DFT results

Q: What does HSE06 hybrid DFT give for a defect pair of magnesium on the silicon site and a silicon-site vacancy in 4H-SiC (both on k sites of Si, spin moment 1 μB in charge state -1 and 2 μB in charge state -2, metastable in charge state -2) (remark: the same atoms are lower as another defect; may be a broken-symmetry spin state; the spin is unsure; the pair isn't bound at some charges)?
A: The (-1/-2) level relative to the valence band maximum is 1.71 eV and the (-1/-2) level's depth below the conduction band minimum is 1.43 eV.